{"formula": "Al2B4N3As3", "sg": "P3m1", "case": "on the lattice of Al2B4N3P3", "xc": "r2SCAN", "calculated bandgap [eV]": 0.0}
{"formula": "Sn2HfRuO6", "sg": "I4/m", "xc": "LDA", "electronic DOS in a window of about ±0.2 eV centered on the Fermi energy [states/eV per atom]": 0.452, "spin polarisation near the Fermi level [%]": -33.21, "maximum local spin moment [Bohr magnetons]": 1.068}
{"formula": "tetragonal BiScAl2O6", "sg": "I-42m", "xc": "BLYP", "effective mass of electrons [m₀]": 0.33}
{"formula": "tetragonal BaPbRu2O6", "sg": "P4/nbm", "xc": "HSE06", "net magnetic moment μ [μB/atom]": 0.4}
{"formula": "trigonal InPN2", "sg": "P3m1", "xc": "PBE", "electronic DOS in a window of about ±0.2 eV centered on the Fermi energy [states/eV per atom]": 0.218, "mean Fermi velocity ⟨vF⟩ [10⁵ m/s]": 4.810}
{"formula": "trigonal TiS2", "sg": "P-3m1", "case": "using the SnS2 cell parameters", "xc": "HSE06", "calculated minimum direct band gap [eV]": 1.038}
{"formula": "theta-Al2O3", "sg": "C2/m", "xc": "optB88-vdW", "hole effective mass (harmonic mean over directions) [m₀]": 3.972}
{"formula": "orthorhombic Sn2CSi", "sg": "Pmm2", "xc": "PBE", "heat of formation [eV atom⁻¹]": 0.5}